Computed values

formula  symmetry  system  functional  E_surf [J/m²]  experiment
rock-salt CNb  -  (001) facet, 17.9 Å film  SevenNet-l3i5 (machine-learned potential)  1.58  CNb (Fm-3m): mean surface energy = 2.35 J/m²
Ni2GeSi  Pmc21  (010) surface, 11.2 Å film  r²SCAN+rVV10  2.45  -
monoclinic GeNi₃PdSi  P2₁/m, #11  (010) facet, 5.6 Å film  PBE  1.64  -
rhombohedral CHfNNb  R3m, #160  (112̄0) facet, 9.6 Å film  PBE  2.76  -